DFT results

4H-SiC (P6_3mc), N atom occupying a C lattice site next to a Ge atom occupying a Si lattice site (N_C–Ge_Si), 4H host, complex of charge +1 spanning the Si site (4 C atoms 1.89–1.90 Å away) and the C site (4 Si atoms 1.88–1.90 Å away); DFT-r2SCAN (remark: such values missed their lab check); Si 2p ΔBE (initial state, defective minus perfect crystal, 3-atom average at 2.4 Å from the defect center) 1.00 eV; C 1s ΔBE (initial state, defective minus perfect crystal, 3-atom average at 2.4 Å from the defect center) 0.67 eV; C 1s ΔBE (initial state, defective minus perfect crystal, 6-atom average at 3.2 Å from the defect center) 0.50 eV; C 1s ΔBE (initial state, defective minus perfect crystal, 3-atom average at 3.9 Å from the defect center) 0.44 eV